Q: What does HSE06+D3 give for RuNbO5 [P21/c]?
A: The computed E_gap is 1.34 eV.

Q: What does HSE06 give for Hf3SiO8 [I-42m]?
A: The computed E_gap is 6.32 eV.

Task: estimate the r²SCAN result for PdGa2O5 [P-1].
Answer: computed E_gap 1.58 eV

Task: estimate the r²SCAN+U result for ScAlO3 [P63cm].
Answer: computed E_gap 5.16 eV

Q: What does r²SCAN give for V3Ni2Si [Fd-3m] (spin-unpolarized)?
A: The computed E_gap is 0.00 eV.

Q: What does HSE06 give for La2CuTiO6 [C2/c]?
A: The computed E_gap is 3.03 eV.

Q: What does r²SCAN+U give for NiGeWO6 [P3c1]?
A: The computed E_gap is 3.05 eV.

Task: estimate the r²SCAN+U result for FePO4 [I41md].
Answer: computed E_gap 2.15 eV

When SiO2 (phase not stated) is measured, the band gap is 9.0 eV (300 K).
Task: estimate the evGW0 result for SiO2 [Ia-3].
Answer: computed E_gap 10.26 eV

Q: What does r²SCAN+rVV10 give for Fe2Ga2Te5 [C2]?
A: The computed E_gap is 0.42 eV.

Q: What does r²SCAN give for MgAl3GeN5 [P21]?
A: The computed E_gap is 4.13 eV.

In experiments on BaO (Fm-3m), the band gap is 4.2 eV (single crystal).
Q: What does r²SCAN give for BaO [Amm2]?
A: The computed E_gap is 1.02 eV.

Q: What does r²SCAN give for Gd2MoO5 [Cm]?
A: The computed E_gap is 0.29 eV.

Q: What does r²SCAN give for B2 TiZn [Pm-3m]?
A: The computed E_gap is 0.00 eV.

Q: What does r²SCAN give for WIr3Si4 [Cm]?
A: The computed E_gap is 0.00 eV.

Q: What does r²SCAN give for V2Cr3Si [Cmcm]?
A: The computed E_gap is 0.00 eV.

Task: estimate the HSE06 result for Y2GeO [I-42d].
Answer: computed E_gap 0.65 eV

Q: What does r²SCAN give for BaSrGa2Se5 [P21/c]?
A: The computed E_gap is 2.14 eV.

Task: estimate the HSE06 result for CsEuMgF6 [Imma].
Answer: computed E_gap 4.56 eV

Q: What does r²SCAN+rVV10 give for K2NbSe3 [P63/mcm]?
A: The computed E_gap is 0.00 eV.

When Ga2O3 (C2/m) is measured, the band gap is 4.8 eV (approximate).
Task: estimate the HSE06 result for monoclinic Ga2O3.
Answer: computed E_gap 4.18 eV

Task: estimate the HSE06 result for ZrBr4 [P2/c].
Answer: computed E_gap 3.78 eV

Task: estimate the HSE06 result for KTaO2 [P63/mmc].
Answer: computed E_gap 2.04 eV

Task: estimate the HSE06 result for SrLa2Re4O12 [Pm].
Answer: computed E_gap 2.27 eV